According to DFT-PBEsol, diffusion of the pair of substitutional S and a vacancy on Ru sites along the Σ9 (221)[1-10] symmetric tilt grain boundary in CsCl-type RuAl (remark: not checked against measurements; the defect's lowest form includes an antisite, and might come apart) has a defect segregation energy with respect to bulk RuAl (negative = bound) of -1.77 eV.